Computed values

BiInSb2Te6 (No. 8) / optB86b-vdW (remark: doubtful: it includes the strain energy of another functional's geometry) / formation energy: -0.17 eV/atom
KBe4Sb3 (No. 123) / DFT-r2SCAN / density: 4.174 g/cm³ / mean distance to the nearest neighbour: 2.632 Å / lattice constant a: 4.056 Å / lattice constant c: 10.65 Å / mean distance from the Be site to its 9 nearest neighbours: 2.751 Å